{"compound": "GaCo₂Fe(1 1 0)", "space_group": "Fm-3m", "system": "8.0 Å film", "method": "HSE06", "remark": "doubtful", "spin polarisation near the Fermi level [%]": 22.40}
{"compound": "MnGa2SbO8", "space_group": "Cmmm", "method": "r2SCAN", "spin polarisation near the Fermi level [%]": 73.94, "largest spin moment on one atom [μB]": 2.432}
{"compound": "CrTi₄CN₄", "space_group": "C2/m", "system": "neutral Ti vacancy (next to 1 C and 5 N), 30-atom cell", "method": "HSE06", "remark": "not the ground state", "spin polarisation near the Fermi level [%]": -18.01, "net spin moment of the cell [μB]": 6.247, "largest spin moment on one atom [μB]": 2.479}
{"compound": "VHf₂Ba₃O₉", "space_group": "P-3m1", "method": "PBEsol", "spin polarisation near the Fermi level [%]": 93.77, "largest spin moment on one atom [μB]": 0.790}
{"compound": "Cu₂Pt₃Co(1 1 0)", "space_group": "Pmm2", "system": "4.3 Å film", "method": "r2SCAN", "remark": "doubtful", "spin polarisation near the Fermi level [%]": -27.03}
{"compound": "MoMnCo6", "space_group": "Amm2", "method": "r2SCAN", "remark": "doubtful", "spin polarisation near the Fermi level [%]": -28.69, "largest spin moment on one atom [μB]": 3.384}
{"compound": "VCl₂I", "space_group": "Amm2", "method": "r2SCAN+rVV10", "spin polarisation near the Fermi level [%]": 98.18, "largest spin moment on one atom [μB]": 1.875}
{"compound": "Al₃CuCo₃", "space_group": "R3m", "system": "Hg substitutional on Al (next to 6 Al and 6 Co), 16.7% Hg", "method": "optPBE-vdW", "remark": "doubtful", "spin polarisation near the Fermi level [%]": -39.96}